First-principles data

crystal & space group & case & theory & remark & total-energy difference E − E(ordered Pc) [meV per atom] \\
\hline
monoclinic MgZn$_{3}$O$_{4}$ & #6 & - & rigid-ion Morse (force field) & - & 0.241 \\
TaNbP2 & P1 & Imm2 order & GGA-PBEsol & - & -0.530 \\
monoclinic TaNbSb$_{2}$ & #9 & - & SCAN & doubtful: it includes the strain energy of another functional's geometry & 0.248 \\